When Ga substituting for Se (site 1 of 2) in SeS2 in P1 (1 in 12) is calculated with HSE06+D3(BJ) (remark: doubtful), the theoretical widest band gap in the vicinity of the Fermi level is 0.977 eV.

We ran LDA+U on the (001) surface of LiCrGe2O6 in C2/c (10.2 Å film) (remark: doubtful: it includes the strain energy of another functional's geometry) and found that its γ_surf is 1.47 J/m^2.

We ran PBEsol on NbIr3 in P63/mmc, No. 194 and found that its ΔEf is -0.63 eV atom⁻¹.

We ran r2SCAN on a (11-20)-oriented BaZnSn surface in P63/mmc, No. 194 (slab thickness = 7.0 Å) and found that its N(E) within ~0.2 eV of EF is 0.494 states/eV per atom.

We ran WC on ordered Zn0.5Cd0.5O2 in P21/c, No. 14 and found that its hole eff. mass (directional harmonic avg.) is 1.177 m0, its GH is 48.94 GPa, its E_Hill is 131.2 GPa, its Γ-point frequency of the computational cell's topmost phonon branch is 842.3 cm-1, its alloy formation enthalpy from the Pa-3 parent compounds ZnO2 and CdO2 is 27.97 meV atom⁻¹ and its Poisson's ratio (Hill) is 0.340.

When S replacing As (S_As) (site 1 of 2) in Ga4As3Bi in C2, No. 5 (site fraction 1/18) is calculated with HSE06 (remark: doubtful), the energy of substitution is 0.52 eV.

When the (001) surface of FeB in Pnma (7.9 Å film) is calculated with PBEsol, the N(E) within ~0.2 eV of EF is 0.688 states/eV per atom, the spin polarisation near the Fermi level is -47.56 % and the maximum spin magnetic moment on a single atom is 1.788 μB.

When the (10-10) surface of MgIn2P2 in P63/mmc (6.8 Å film) is calculated with HSE06 (remark: doubtful: it includes the strain energy of another functional's geometry), the γ_surf is 1.19 J/m^2.

We ran HSE06 on HfSc2Pt2Ag3 in Amm2, No. 38 and found that its longitudinal acoustic velocity (polycrystalline average) is 4.038 km/s, its polycrystalline shear wave velocity is 2.146 km/s and its Debye temperature ΘD from the average sound velocity is 267.0 K.

When a (110)-oriented ScAu2Al surface in Fm-3m, No. 225 (slab thickness = 11.5 Å) is calculated with r2SCAN, the γ_surf is 1.20 J/m^2.

We ran PBEsol on Mn replacing Pt (Mn_Pt) in fct CoPt (site fraction 1/16) and found that its energy of substitution is 0.34 eV.

When Hf replacing Ta (Hf_Ta) in 2H-tantalum disulfide in P63/mmc, No. 194 (4.17% Hf doping) is calculated with r²SCAN+D3(BJ), the a is 3.330 angstrom, the length of lattice vector c is 12.10 angstrom, the average distance from the dopant site to its 6 nearest neighbors is 2.525 angstrom and the relative variation of the volume per atom is 0.622 %.

We ran BLYP on a neutral Cd antisite on the Zn site (Cd_Zn) (site 2 of 2) in Mg3Cd2Zn2O7 in Cm, No. 8 (42 atoms per supercell, pure elements as reference) (remark: doubtful: it includes the strain energy of another functional's geometry) and found that its formation energy E_f is 1.53 eV.

We ran PBEsol on a (110)-oriented AgSnSb surface in F-43m, No. 216 (slab thickness = 4.8 Å) and found that its γ_surf is 0.51 J/m^2.

We ran mBEEF on a neutral missing Ag atom (v_Ag) in Ca3Pd2Ag in P4/mmm, No. 123 (24-atom host supercell) and found that its N(E) within ~0.4 eV of EF is 0.385 states/eV per atom.

When a neutral Se interstitial (Se_i) in NaCuMnSe2 in Cm, No. 8 (30-atom host supercell) is calculated with BEEF-vdW, the theoretical widest band gap in the vicinity of the Fermi level is 0.237 eV and the theoretical electronic gap between occupied and empty levels is 0.237 eV.